{"formula": "Cu2Hg5Ti4Te6S2", "sg": "P-3m1", "xc": "DFT (r2SCAN)", "ρ [g/cm3]": 7.72, "energy of cohesion [eV/atom]": 3.05, "D(E_F) [per eV per atom]": 0.363}
{"formula": "VCoB", "sg": "Pnma", "xc": "DFT (PBEsol)", "ρ [g/cm3]": 7.24, "decomposition energy ΔE_d (compound minus competing phases) [meV/atom]": 7, "D(E_F) [per eV per atom]": 0.93}
{"formula": "Sr3Nb6F20", "sg": "P-3c1", "xc": "DFT (r2SCAN)", "ρ [g/cm3]": 4.31, "decomposition energy ΔE_d (compound minus competing phases) [meV/atom]": 29, "energy of cohesion [eV/atom]": 5.45}
{"formula": "MgTi3N4", "sg": "Cmmm", "xc": "DFT (r2SCAN)", "ρ [g/cm3]": 4.87, "decomposition energy ΔE_d (compound minus competing phases) [meV/atom]": -2, "energy of cohesion [eV/atom]": 6.13, "D(E_F) [per eV per atom]": 0.31}
{"formula": "Pt5Cd2AlSi7", "sg": "P3m1", "xc": "DFT (r2SCAN)", "ρ [g/cm3]": 9.07, "decomposition energy ΔE_d (compound minus competing phases) [meV/atom]": 68, "energy of cohesion [eV/atom]": 4.93, "D(E_F) [per eV per atom]": 0.33}
{"formula": "KVTe2", "sg": "C2/m", "xc": "r2SCAN+rVV10", "ρ [g/cm3]": 4.94, "decomposition energy ΔE_d (compound minus competing phases) [meV/atom]": -4, "energy of cohesion [eV/atom]": 3.54, "D(E_F) [per eV per atom]": 0.24}
{"formula": "PtGa", "sg": "P4/mmm", "xc": "DFT (r2SCAN)", "ρ [g/cm3]": 14.81, "energy of cohesion [eV/atom]": 4.75, "D(E_F) [per eV per atom]": 0.379}
{"formula": "Sr3WN4", "sg": "P-42_1c", "xc": "r2SCAN+rVV10", "ρ [g/cm3]": 6.11, "decomposition energy ΔE_d (compound minus competing phases) [meV/atom]": 127, "energy of cohesion [eV/atom]": 5.27}
{"formula": "Cu3O4", "sg": "C2/m", "xc": "DFT (r2SCAN)", "ρ [g/cm3]": 5.83, "decomposition energy ΔE_d (compound minus competing phases) [meV/atom]": 48, "energy of cohesion [eV/atom]": 3.91, "D(E_F) [per eV per atom]": 0.24}
{"formula": "PtW2N3", "sg": "P-6m2", "xc": "DFT (r2SCAN)", "ρ [g/cm3]": 15.19, "decomposition energy ΔE_d (compound minus competing phases) [meV/atom]": 41, "energy of cohesion [eV/atom]": 6.43, "D(E_F) [per eV per atom]": 0.25}
{"formula": "AcNb4C4", "sg": "I4/m", "xc": "DFT (r2SCAN)", "ρ [g/cm3]": 8.10, "decomposition energy ΔE_d (compound minus competing phases) [meV/atom]": 89, "energy of cohesion [eV/atom]": 7.14, "D(E_F) [per eV per atom]": 0.40}
{"formula": "Co5Al", "sg": "P4/mmm", "xc": "DFT (r2SCAN)", "ρ [g/cm3]": 7.88, "energy of cohesion [eV/atom]": 4.64, "D(E_F) [per eV per atom]": 0.543}
{"formula": "BaPb3", "sg": "Pm-3m", "case": "NSP calculation", "xc": "r2SCAN+rVV10", "ρ [g/cm3]": 9.66, "energy of cohesion [eV/atom]": 3.34, "D(E_F) [per eV per atom]": 0.207, "observed": "BaPb3 (Mg3In type, R-3m): density = 9.62 g/cm³ (single crystal, X-ray density, single-crystal X-ray diffraction)"}
{"formula": "Ta4GeC3", "sg": "R-3m", "xc": "DFT (r2SCAN)", "ρ [g/cm3]": 13.49, "decomposition energy ΔE_d (compound minus competing phases) [meV/atom]": 76, "energy of cohesion [eV/atom]": 7.87, "D(E_F) [per eV per atom]": 0.46}
{"formula": "Si2PNCl2", "sg": "P3", "xc": "DFT (r2SCAN)", "ρ [g/cm3]": 1.86, "decomposition energy ΔE_d (compound minus competing phases) [meV/atom]": 155, "energy of cohesion [eV/atom]": 4.23}
{"formula": "ScCoNi", "sg": "Imma", "xc": "DFT (r2SCAN)", "ρ [g/cm3]": 6.66, "decomposition energy ΔE_d (compound minus competing phases) [meV/atom]": 35, "energy of cohesion [eV/atom]": 4.82, "D(E_F) [per eV per atom]": 0.72}
{"formula": "CaSiO3", "sg": "Cmcm", "xc": "DFT (r2SCAN)", "ρ [g/cm3]": 2.92, "decomposition energy ΔE_d (compound minus competing phases) [meV/atom]": 20, "energy of cohesion [eV/atom]": 6.29, "observed": "CaSiO3 (wollastonite, P-1): density = 2.8 g/cm³"}
{"formula": "Ni3CuZn4", "sg": "P4/mmm", "xc": "DFT (r2SCAN)", "ρ [g/cm3]": 8.84, "decomposition energy ΔE_d (compound minus competing phases) [meV/atom]": 4, "energy of cohesion [eV/atom]": 3.18, "D(E_F) [per eV per atom]": 0.37}
{"formula": "Pd2Al2Ge", "sg": "P-3m1", "xc": "DFT (r2SCAN)", "ρ [g/cm3]": 6.93, "decomposition energy ΔE_d (compound minus competing phases) [meV/atom]": 172, "energy of cohesion [eV/atom]": 4.42, "D(E_F) [per eV per atom]": 0.35}
{"formula": "GeSi15C16", "sg": "P3m1", "xc": "r2SCAN+rVV10", "ρ [g/cm3]": 3.42, "decomposition energy ΔE_d (compound minus competing phases) [meV/atom]": 23, "energy of cohesion [eV/atom]": 6.52}
{"formula": "ZnTe", "sg": "Pa-3", "xc": "r2SCAN+rVV10", "ρ [g/cm3]": 6.18, "decomposition energy ΔE_d (compound minus competing phases) [meV/atom]": 105, "energy of cohesion [eV/atom]": 2.52, "observed": "ZnTe (F-43m): cohesive energy = 2.28 eV per atom (printed per chemical bond, four bonds per atom pair); ZnTe (zincblende, F-43m): density = 5.7 g/cm³"}
{"formula": "CuIn11W12O48", "sg": "Cm", "xc": "r2SCAN+U", "ρ [g/cm3]": 8.21, "decomposition energy ΔE_d (compound minus competing phases) [meV/atom]": 27}
{"formula": "SnGe9", "sg": "I-4m2", "xc": "r2SCAN+rVV10", "ρ [g/cm3]": 5.41, "decomposition energy ΔE_d (compound minus competing phases) [meV/atom]": 25, "energy of cohesion [eV/atom]": 3.98}
{"formula": "Pd5AlTe2", "sg": "I4/mmm", "xc": "DFT (r2SCAN)", "ρ [g/cm3]": 8.44, "energy of cohesion [eV/atom]": 4.11, "D(E_F) [per eV per atom]": 0.408}
{"formula": "Y2CSe", "sg": "P6_3/mmc", "xc": "DFT (r2SCAN)", "ρ [g/cm3]": 5.49, "decomposition energy ΔE_d (compound minus competing phases) [meV/atom]": 12, "energy of cohesion [eV/atom]": 5.99}
{"formula": "PtTh2N2", "sg": "P-3m1", "xc": "r2SCAN+rVV10", "ρ [g/cm3]": 11.73, "decomposition energy ΔE_d (compound minus competing phases) [meV/atom]": 60, "energy of cohesion [eV/atom]": 7.34}
{"formula": "K2FeSi3O9", "sg": "P-1", "xc": "r2SCAN+U", "ρ [g/cm3]": 3.10, "decomposition energy ΔE_d (compound minus competing phases) [meV/atom]": 46}
{"formula": "PdS2", "sg": "P21/c", "xc": "r2SCAN+rVV10", "ρ [g/cm3]": 4.94, "decomposition energy ΔE_d (compound minus competing phases) [meV/atom]": -28, "energy of cohesion [eV/atom]": 3.87, "observed": "PdS2 (Pbca): density = 4.91 g/cm³"}
{"formula": "Mg4CoV3P16O48", "sg": "P-1", "xc": "r2SCAN+U", "ρ [g/cm3]": 3.02, "decomposition energy ΔE_d (compound minus competing phases) [meV/atom]": 6}
{"formula": "Ca4Ga7AlO16", "sg": "Pmn2_1", "xc": "DFT (r2SCAN)", "ρ [g/cm3]": 5.44, "decomposition energy ΔE_d (compound minus competing phases) [meV/atom]": 12, "energy of cohesion [eV/atom]": 5.31}
{"formula": "Lu2CrO6", "sg": "C2/c", "xc": "DFT (r2SCAN)", "ρ [g/cm3]": 7.61, "decomposition energy ΔE_d (compound minus competing phases) [meV/atom]": 13, "energy of cohesion [eV/atom]": 6.20}
{"formula": "Ba3Ge4Te", "sg": "I4/mcm", "xc": "r2SCAN+rVV10", "ρ [g/cm3]": 5.20, "energy of cohesion [eV/atom]": 4.16}